Formula & System & Method & Remark & Result \\
\hline
reaction NiH(tmeda)Cl* + H* → Ni(tmeda)Cl* + H2* on Al/Ni-terminated NiAl(110) & tmeda: tetramethylethylenediamine & optB88-vdW//rev-vdW-DF2 & the same calculation in rev-vdW-DF2 missed its lab check; only an estimate, as no saddle converged; further bonds break past the saddle & Ea relative to separately adsorbed reactants 1.10 eV \\
wet-etch step in which aqueous F⁻ breaks the Hf-N bond of Hf(OH)3-NHHf(OH)3 (a surface cluster model of surface-oxidized hafnium nitride) & 3 further explicit waters, etchant at 1 mol/L, a path on which the metal first binds the new group & ωB97M-V/C-PCM//B3LYP-D4 & this method missed its lab check; the change with temperature is unreliable; the metal has fewer neighbors than in many solids, so may react far more easily than its film; the metal may hold too few waters; ωB97M-V's barriers on metals are below measured ones; forms with a further bridge, which can be much lower, were left out & log₁₀(k_TST/s⁻¹) per bond (80 °C, [etchant] = 1 M) -1.7 \\
amorphous carbon-doped silicon oxide (SiCOH) with a methyl/Si molar ratio of two thirds (represented by Si27C18O45H54) & reaction Si-CH3 + H2S → Si-SH + CH4 of one molecule with one Si-CH3 bond, at one 1.83 Å bond picked as typical, with the attacked Si bonded to 3 O and 1 C, and the leaving C to 3 H and 1 Si at angles of 109°, 110° and 113° to the bond & r²SCAN+rVV10 & the glass is a bond-switching model & zero-point energy correction to the pre-reaction complex energy (relative to the free gas and the empty glass) 0.06 eV; ZPE-corrected minus uncorrected reaction energy (relative to the free gas and the empty glass, by-product released to the gas phase) 0.08 eV \\
gaseous GeHMe2Cl & name: chlorodimethylgermane & ωB97M-V//ωB97X-D3(BJ) & - & energy of the relaxed cation relative to the cation at the neutral geometry -0.63 eV \\
β-phase Ga2O3 (C2/m) doped on Ga sites to Sc/(Sc + Ga) = 1.67 at.% (6.3×10²⁰ Sc atoms/cm³) & periodic array of neutral dopants, site beside 6 O, at the undoped r2SCAN lattice, no spin-orbit coupling & LAK on r²SCAN geometries & not checked against measurements & mean energy of the Sc d level in the conduction band relative to the VBM 6.06 eV; lower edge of the Sc d level in the conduction band relative to the VBM 5.79 eV; upper limit of the conduction-band Sc d level above the valence band maximum (VBM) 6.34 eV; occupancy of the Sc d level in the conduction band 0.0 %; degree of localisation on Sc of the Sc d level in the conduction band 60 % \\
InGaZnO4 with an amorphous structure & O atom (bonded to 2 In and 2 Zn; 2.95 Å from the defect) at interstitial H (charge +1; as a hydroxyl; nearest metals Ga at 2.4 Å, Zn at 2.5 Å, Zn at 2.7 Å, Zn at 2.8 Å and Ga at 3.0 Å) & HSE06 on r²SCAN geometries & such values missed their lab check; a learned potential made the glass & ¹⁷O NMR quadrupolar coupling parameter C_Q 3.43 MHz \\
Br-covered Au(100) at a coverage of 5.9 Br atoms/nm², starting from the clean surface & removal of one surface atom as Au(g), 1.34 nm² cell & RPBE//r²SCAN+rVV10 & not checked against measurements; an upper bound & lowest removal energy found among the sites, with any ligands supplied by the surface 2.58 eV \\
perovskite SrTiO3 & (001) film clamped to the lattice of BaSnO3, space group Ima2, pseudocubic axes a ≤ b & r²SCAN+rVV10 & not checked against measurements; omits the quantum motion that keeps real SrTiO3 non-polar & mean Ti polar displacement along the a axis 0.210 angstrom; average Ti polar off-centering along b 0.210 angstrom; mean polar displacement Δ_Ti along c 0.000 angstrom \\